Simulation summary

When Au_Al in L21 Co2FeAl (1 in 8) is calculated with DFT (PBEsol), the density of states within about 0.4 eV of the Fermi level is 0.501 states/eV per atom, the spin polarisation near the Fermi level is -5.61 %, the net spin moment of the cell is 38.65 μB and the largest spin moment on one atom is 2.706 μB.
When Se substituting for O (4-fold site) in Ca5Ir3O12 (P-62m) (1 in 24) is calculated with hybrid DFT (HSE06), the density of states within about 0.4 eV of the Fermi level is 0.288 states/eV per atom.
When neutral Ti_Ir in tetragonal TiIr2Ga (#123) (32-atom cell) is calculated with r²SCAN+SOC, the density of states within about 0.4 eV of the Fermi level is 0.487 states/eV per atom.
We ran DFT (PBEsol) on Ca2MgZn4Al3 (P-4m2) and found that its density of states within about 0.4 eV of the Fermi level is 0.424 states/eV per atom.
We ran MS0 on monoclinic Pd3NiSi4 (#6) and found that its density of states within about 0.4 eV of the Fermi level is 0.281 states/eV per atom.
We ran hybrid DFT (HSE06) on Cd_Ti in rock-salt TiC (1 in 16) and found that its density of states within about 0.4 eV of the Fermi level is 0.160 states/eV per atom.
We ran DFT (PBEsol) on Bi substituting for Nb (next to 2 C and 4 N) in Ta2Nb2CN3 (Cm) (12.5% Bi) and found that its density of states within about 0.4 eV of the Fermi level is 0.330 states/eV per atom.
When neutral v_Sr (12-fold site) in triclinic SrYO (#2) (36-atom cell) is calculated with DFT (r2SCAN), the density of states within about 0.4 eV of the Fermi level is 0.700 states/eV per atom.
We ran rev-vdW-DF2 on neutral As_Rh in rhombohedral Ca2Rh3As (#166) (24-atom cell) and found that its density of states within about 0.4 eV of the Fermi level is 0.516 states/eV per atom.
We ran BEEF-vdW on TaAl7 (Fm-3m) and found that its density of states within about 0.4 eV of the Fermi level is 0.611 states/eV per atom.
We ran DFT (r2SCAN) on neutral Rh_Si in orthorhombic Ti2Rh5Si (#55) (32-atom cell) and found that its density of states within about 0.4 eV of the Fermi level is 0.522 states/eV per atom.
When monoclinic La6Au3Cd2Cu10Sn9 (#3) (far pair) is calculated with DFT (PBEsol), the density of states within about 0.4 eV of the Fermi level is 0.449 states/eV per atom.
When Re_Pt in A15 Cr3Pt (25% Re) is calculated with DFT (PBEsol), the density of states within about 0.4 eV of the Fermi level is 1.269 states/eV per atom.
When neutral v_Hf (site 2 of 3) in trigonal Hf3Ti2W3C4 (#156) (48-atom cell) is calculated with r²SCAN+SOC (remark: doubtful: the cells may differ in a second way, such as a distortion that only some of them made, so their differences needn't come from the stated change), the density of states within about 0.4 eV of the Fermi level is 0.677 states/eV per atom.
We ran DFT (PBEsol) on Hg_Zn (next to 6 Cu and 6 Zn) in tetragonal Cu4Zn5 (#139) (1 in 15) and found that its density of states within about 0.4 eV of the Fermi level is 0.234 states/eV per atom.
When orthorhombic Hf2TiNi4Ge4 (#71) is calculated with optB88-vdW, the density of states within about 0.4 eV of the Fermi level is 0.458 states/eV per atom.
When trigonal Ta5W2CN6 (#156) is calculated with DFT-LDA, the density of states within about 0.4 eV of the Fermi level is 0.306 states/eV per atom.
We ran hybrid DFT (HSE06) on Ru_Rh (next to 12 Rh) in tetragonal Rh3Pd (#123) (1 in 24) and found that its density of states within about 0.4 eV of the Fermi level is 0.995 states/eV per atom.
When Bi_Te (next to 2 Ge, 3 In and 1 Sn) in monoclinic In2SnGeTe4 (#10) (4.17% Bi) is calculated with DFT (r2SCAN), the density of states within about 0.4 eV of the Fermi level is 0.375 states/eV per atom.
We ran DFT (r2SCAN) on a neutral Sr vacancy (next to 4 Ga and 12 Zn) in Sr3Zn8Ga3 (P-1) (28-atom cell) and found that its density of states within about 0.4 eV of the Fermi level is 0.346 states/eV per atom.
When a neutral vanadium-on-In antisite in cubic NbV4In (#216) (24-atom cell) is calculated with hybrid DFT (HSE06), the density of states within about 0.4 eV of the Fermi level is 0.824 states/eV per atom.
When neutral v_Ag in trigonal BaSrAg2Zn2 (#164) (24-atom cell) is calculated with hybrid DFT (HSE06), the density of states within about 0.4 eV of the Fermi level is 0.580 states/eV per atom.
We ran optB88-vdW on orthorhombic Ti2CoNi (#38) and found that its density of states within about 0.4 eV of the Fermi level is 0.913 states/eV per atom.
We ran optB88-vdW on hexagonal Ba2AgAuSb2 (#187) and found that its density of states within about 0.4 eV of the Fermi level is 0.113 states/eV per atom.